crystal & symmetry & case & functional & result \\
\hline
antifluorite disodium sulfide & - & (001) in-plane biaxial strain of +1% & GW (G0W0@PBE) & calculated E$_{gap}$ 4.1 eV \\
NiRu & P4/mmm & - & DFT-PBE & minimum optical phonon frequency ω$_{min}$ at the Γ point (imaginary modes negative) 177.1 cm-1 \\
GaSc4N5 & R-3m & - & DFT-PBEsol & enthalpy of formation -1.7 eV/atom \\
Nb$_2$CO & P-6m2 & +4.5% [11-20]/[1-100] shear strain & DFT-PBE & density of states N(E) averaged over approximately E$_F$ ± 0.2 eV 0.107 states/eV per atom; strain-induced change in total energy 10.37 meV/atom; shear stress τ 6.663 GPa \\